1. Sc2SnO2 (I4/mmm): DFT (r2SCAN) elastic shear modulus 33 GPa, modulus of elasticity 87 GPa
2. Li2Au3 (P4132): DFT (r2SCAN) elastic shear modulus 23 GPa, modulus of elasticity 64 GPa
3. lanthanum neodymium bismuth oxide LaNd6BiO12 (#148): r2SCAN+rVV10 elastic shear modulus 47 GPa, modulus of elasticity 126 GPa
4. KBa7V4O16TeI (#1): DFT (r2SCAN) elastic shear modulus 16 GPa, modulus of elasticity 41 GPa
5. potassium zirconium nitride KZr4N5 (#166): DFT (r2SCAN) elastic shear modulus 100 GPa, modulus of elasticity 251 GPa
6. Li2MgSiTe3Se (#33): DFT (r2SCAN) elastic shear modulus 10 GPa, modulus of elasticity 26 GPa
7. silver copper aluminum selenide AgCuAl2Se4 (#121): DFT (r2SCAN) elastic shear modulus 23 GPa, modulus of elasticity 63 GPa
8. GaAl5Sb2As4 (P-4m2): r2SCAN+rVV10 elastic shear modulus 40 GPa, modulus of elasticity 101 GPa